Task: estimate the r2SCAN result for Cu3Y4Sb8 (space group I-42m).
Answer: Cu–Sb nearest-neighbor distance 2.59 Å, minimum Sb–Sb interatomic distance 3.06 Å and Y–Cu nearest-neighbor distance 3.17 Å

Task: estimate the r2SCAN result for V4Y3PrO16 (space group C222).
Answer: V–O nearest-neighbor distance 1.70 Å, Y–O nearest-neighbor distance 2.29 Å and Pr–O nearest-neighbor distance 2.41 Å

Q: What does r2SCAN+rVV10 give for KSrRhCl6 (space group P-31c)?
A: The Rh–Cl nearest-neighbor distance is 2.36 Å, the Sr–Cl nearest-neighbor distance is 2.89 Å and the K–Cl nearest-neighbor distance is 3.06 Å.

Task: estimate the r2SCAN+U+rVV10 result for Cr3SeI6Br (space group P3m1).
Answer: Cr–Se nearest-neighbor distance 2.52 Å, Cr–Br nearest-neighbor distance 2.67 Å and Cr–I nearest-neighbor distance 2.73 Å

Task: estimate the r2SCAN result for NaCm2F9 (space group Cc).
Answer: dNN(Cm–F) 2.21 Å and Na–F nearest-neighbor distance 2.32 Å

Task: estimate the r2SCAN result for BaVO5SeF (space group Pbca).
Answer: V–O nearest-neighbor distance 1.63 Å, Se–O nearest-neighbor distance 1.66 Å, V–F nearest-neighbor distance 2.02 Å and Ba–F nearest-neighbor distance 2.63 Å

Q: What does r2SCAN+rVV10 give for IrMnSb6 (space group C2/m)?
A: The Ir–Sb nearest-neighbor distance is 2.63 Å and the Mn–Sb nearest-neighbor distance is 2.67 Å.

Task: estimate the r2SCAN result for K3NpO4(OH)2·2H2O (space group P21/c).
Answer: O–H nearest-neighbor distance 0.98 Å, Np–O nearest-neighbor distance 1.87 Å and K–O nearest-neighbor distance 2.70 Å

Q: What does r2SCAN give for alpha-ThSi2?
A: The minimum Si–Si interatomic distance is 2.39 Å and the Th–Si nearest-neighbor distance is 3.16 Å.

Q: What does r2SCAN give for Al2Ir2NiMnV2 (space group P-4m2)?
A: The Ir–Al nearest-neighbor distance is 2.54 Å, the Ni–Al nearest-neighbor distance is 2.54 Å, the V–Ir nearest-neighbor distance is 2.55 Å and the V–Mn nearest-neighbor distance is 2.55 Å.

Task: estimate the r2SCAN result for Zn3PtRh2Mg3 (space group P-62m).
Answer: Mg–Pt nearest-neighbor distance 2.61 Å, Mg–Rh nearest-neighbor distance 2.61 Å and Rh–Zn nearest-neighbor distance 2.71 Å

Task: estimate the r2SCAN+U result for Na2CeCoF8 (space group P2/m).
Answer: Co–F nearest-neighbor distance 1.99 Å, Ce–F nearest-neighbor distance 2.21 Å and Na–F nearest-neighbor distance 2.23 Å

Task: estimate the r2SCAN result for CuRhNiZr (space group Pmmm).
Answer: Ni–Cu nearest-neighbor distance 2.66 Å and Zr–Rh nearest-neighbor distance 2.66 Å

Task: estimate the r2SCAN+rVV10 result for OsTl2Cl4F2 (space group C2/m).
Answer: Os–F nearest-neighbor distance 1.91 Å, Os–Cl nearest-neighbor distance 2.35 Å and Tl–F nearest-neighbor distance 2.91 Å

Q: What does r2SCAN give for MgSrSi (space group P63/mmc)?
A: The Mg–Si nearest-neighbor distance is 2.67 Å and the Sr–Mg nearest-neighbor distance is 3.44 Å.

Task: estimate the r2SCAN result for Ti2LaKO6 (space group C2/c).
Answer: Ti–O nearest-neighbor distance 1.76 Å, La–O nearest-neighbor distance 2.34 Å and K–O nearest-neighbor distance 2.81 Å

Q: What does r2SCAN give for Fe2VNb (space group P4/mmm)?
A: The V–Fe nearest-neighbor distance is 2.52 Å and the Nb–Fe nearest-neighbor distance is 2.70 Å.

Q: What does r2SCAN give for Zn4As2P (space group Fd-3m)?
A: The Zn–P nearest-neighbor distance is 2.32 Å and the Zn–As nearest-neighbor distance is 2.55 Å.

Q: What does r2SCAN give for La2CuGeN (space group P21/m)?
A: The Cu–N nearest-neighbor distance is 1.95 Å, the La–N nearest-neighbor distance is 2.36 Å and the Cu–Ge nearest-neighbor distance is 2.44 Å.

Q: What does r2SCAN+rVV10 give for NbAg2RbBr8 (space group P-1)?
A: The Nb–Br nearest-neighbor distance is 2.51 Å, the Ag–Br nearest-neighbor distance is 2.62 Å and the Rb–Br nearest-neighbor distance is 3.42 Å.

Q: What does r2SCAN give for La3Si4 (space group Cmcm)?
A: The minimum Si–Si interatomic distance is 2.45 Å and the La–Si nearest-neighbor distance is 3.09 Å.

Q: What does r2SCAN give for ZrCr2 (space group Cmcm)?
A: The minimum Cr–Cr interatomic distance is 2.50 Å and the Zr–Cr nearest-neighbor distance is 2.90 Å.

Q: What does r2SCAN give for Ni3Ba8Si43 (space group R32)?
A: The Ni–Si nearest-neighbor distance is 2.24 Å, the minimum Si–Si interatomic distance is 2.32 Å and the Ba–Si nearest-neighbor distance is 3.22 Å.

Q: What does r2SCAN give for SrAgZnGa2 (space group I-4m2)?
A: The minimum Ga–Ga interatomic distance is 2.56 Å, the Ag–Ga nearest-neighbor distance is 2.61 Å, the Zn–Ga nearest-neighbor distance is 2.61 Å and the Sr–Ga nearest-neighbor distance is 3.41 Å.